DFT results

When an isolated [111] nanowire with a diameter of 0.99 nm, made of cubic Nb [Im-3m] (periodic cell containing 12 atoms) is calculated with PBEsol on rescaled r²SCAN geometries (remark: the relaxation wasn't fully converged; functionals differ widely on its moments), the density of states at the Fermi level is 1.56 states/(eV atom).
When zinc-blende SiC (3C, F-43m) containing 7.6×10²⁰ N atoms/cm³ in place of 1.56% of the C atoms (periodic dopants in charge state q = 0, undoped lattice parameters from r2SCAN, w/o SOC) is calculated with HSE06 on r²SCAN geometries (remark: not checked against measurements), the band velocity relative to the undoped band's (corrected for the array's band folding, at the Fermi surface) is 1.01, the spectral weight kept by the unfolded band (at the Fermi surface) is 97 %, the share of the band on N (at the Fermi surface) is 1.3 % and the share of the band on the replaced atom before doping (at the Fermi surface) is 0.4 %.
When the reaction [CH3O3S]* + MoO2Cl2 → Cl* + [CH3O3S]MoO2Cl at a full inhibitor layer of methanesulfonic acid (bound by MeSO3H + OH* → CH3SO3* + H2O; 3.4 per nm²), less one molecule per cell, on amorphous SiO₂ film surface with an areal OH density of 4.1/nm² (A = 1.45 nm² per cell) is calculated with optB88-vdW//r²SCAN+rVV10 (remark: not checked against measurements; one patch of a glass that a learned potential made; the slab has a lower form), the transition-state energy (relative to the separated reactants) is 0.71 eV, the activation barrier (from the adsorbed state) is 1.54 eV, the reaction energy (from the separated reactants to the adsorbed products) is -0.53 eV and the reaction energy (from the separated reactants to the separated products) is 0.55 eV.
When a t-HfO₂ (110) slab in vacuum (P42/nmc, 6 cation layers) (-3% biaxially strained bare slab, indexed to a 3.6 × 3.6 × 5.2 Å cell) is calculated with r²SCAN+rVV10 (remark: this method missed its lab check; it may have no barrier to the lower form; only metastable), the change from the bulk in the spacing between cation layers 1 and 2 (counted from the surface, mean of both faces) is 3.0 %, the change from the bulk in the spacing between cation layers 2 and 3 (counted from the surface, mean of both faces) is 1.2 % and the change from the bulk in the spacing between cation layers 3 and 4 (counted from the surface, mean of both faces) is 0.5 %.
When substitutional Y on the Rh site at the maximum of the generalized stacking fault energy (GSFE) curve for 1/6[11-2] slip on the (111) plane in cubic Rh [Fm-3m] is calculated with r2SCAN (remark: not checked against measurements), the segregation energy (on the site nearest the fault plane, negative if bound) is -0.305 eV and the change in the fault energy per 1% of sites (estimated for a dilute random solution) is -21.2 mJ/m².
When a Zn atom (bonded to 4 O; 3.86 Å from the defect) at interstitial H (charge +1; as a hydroxyl; nearest metals Zn at 2.4 Å, Zn at 2.5 Å, In at 2.7 Å, Ga at 3.5 Å and In at 3.6 Å) in low-density a-InGaZnO₄ model with ρ = 5.24 g·cm⁻³ is calculated with r2SCAN (remark: such values missed their lab check; a learned potential made the glass), the quadrupole coupling C_Q of ⁶⁷Zn is 32.1 MHz and the field-gradient asymmetry η is 0.20.
When a loss peak (mostly the symmetric Si-H stretch of SiH2 bonded to two Si) in the infrared difference spectrum (after less before, reacting groups only, field normal to the surface, 20 cm-1 line width) of the step SiH2* → Si* + H2(g) (bridging the two atoms of one dimer (Si and Si)) on otherwise uncovered (001) face of silicon in its 2×1 reconstruction (in-plane cell area of 2.4 nm²) is calculated with r²SCAN+rVV10 (remark: not checked against measurements; this method's intensities are noisy on Si and Ge, and weak ones by twofold or more; the product may have lower forms), the infrared intensity lost (per cell, as that of one line of the same height) is 40 km/mol.
When the H₂SO₄-assisted Si(NHSiH₃)₃-NH₂ + H2O reaction (aqueous Si–N cleavage, silicon nitride cluster model) (3 additional explicit water molecules, 1 M preassociated etchant, associative pathway) is calculated with PBE0-D3(BJ)/SMD//B3LYP-D4 (remark: this method missed its lab check; ωB97M-V's Si-N barriers are far below those from measured etch rates), the Gibbs energy barrier at 25 °C (largest rise from the reactants or any minimum reached first) is 42.6 kJ/mol and the log10 of the Eyring rate per bond in s⁻¹ (25 °C, 1 mol/L of preassociated etchant) is 5.3.
When MeCHO adsorbed on bare Mo(110) (0.89 intact molecules per nm²) is calculated with r²SCAN+rVV10, the net Bader charge on the adsorbate is -1.02 e and the work function change on adsorption is -0.36 eV.
We ran rev-vdW-DF2 with HSE06 band edges on C on the O site (CO) in alpha-Al₂O₃ [R-3c] (each chemical potential set to the energy per atom of the pure element) (remark: not checked against measurements) and found that its formation energy with Fermi level in mid gap is 9.73 eV and its most stable charge with Fermi level in mid gap is -1 e.
We ran HSE06 on r²SCAN geometries on an In atom (bonded to 6 O; 2.87 Å from the defect) at an O vacancy (charge +2; the missing O was bonded to 4 In; nearest metals In at 2.1 Å, In at 2.2 Å, In at 2.6 Å, In at 2.9 Å and In at 3.5 Å) in amorphous multicomponent oxide with In, Ga and Zn cations in a mole ratio of 2:1:1 (remark: such values missed their lab check, which had only other elements; a learned potential made the glass; the sign means little, as η is near 1) and found that its quadrupole coupling C_Q of ¹¹⁵In is -338 MHz.
When F⁺ fragment ion production via e⁻ + InHFCl → InHCl + F⁺ + 2e⁻ in the gas phase is calculated with B2GP-PLYP-D3(BJ)//ωB97X-D3(BJ) (remark: not checked against measurements), the thermochemical threshold energy at 0 K is 22.11 eV.